| formula | space group | theory | density [g/cm³] | energy above competing phases [meV/atom] | cohesive energy [eV/atom] |
|---|---|---|---|---|---|
| O<sub>3</sub>SV | Pnma | GGA-PBE | 3.85 | 458 | 4.88 |